| compound | space group | theory | result | measured |
|---|---|---|---|---|
| CaNi8Zn4 | #139 | r²SCAN | E_form -0.14 eV/atom | - |
| (010)-oriented K3BiO surface | #12 | r2SCAN+rVV10 | E_surf 0.33 J m⁻² | - |
| chalcopyrite BeSiN2 | - | HSE06+D3 | calculated direct gap Eg^dir 4.88 eV; ρ_calc 3.35 g/cm^3; E_compound − E_competing phases -151 meV per atom | BeSiN2 (wurtzite, P63mc): density 3.24 g/cm³ (calculated from lattice parameters, X-ray) |
| PtZn2Ga | P63/mmc | r2SCAN+rVV10 | magnetic moment per atom 0.00 Bohr magnetons per atom | - |